Computed values

CaRuSi2 (P4/mmm) was studied in r2SCAN, where its D_calc equals 5.041 g cm⁻³, its mean nearest-neighbour distance equals 2.654 angstrom, its cell parameter a equals 2.991 angstrom, its cell length c equals 7.266 angstrom and its average nearest-neighbor distance at the 5-coordinate Si site equals 2.598 angstrom.
Within SevenNet-0 (machine-learned potential), PbCrF6 (R-3) (remark: doubtful: it relaxed to a cell whose proportions differ from the given one's by over 8%; without LO-TO splitting) is found to have a highest Γ-point phonon frequency of 419 cm⁻¹.
CdBe4S2Se3 (Imm2) was studied in PBEsol, where its formation enthalpy equals -0.81 eV per atom.
Fe2MgO3 (Immm) was studied in PBEsol+DMFT, where its maximum dynamically screened moment of a d shell in the paramagnetic state equals 3.842 Bohr magnetons and its largest instantaneous d-shell magnetic moment equals 3.862 Bohr magnetons.